Crystal  Symmetry  Theory  Result
InHf4S8(0001) surface  R-3m, No. 166  r2SCAN  surface energy γ 0.04 J/m^2
LaCo2AsN(112) surface  Cmcm, No. 63  r2SCAN  r2SCAN-calculated energy of nondissociative adsorption of NH3 -0.82 eV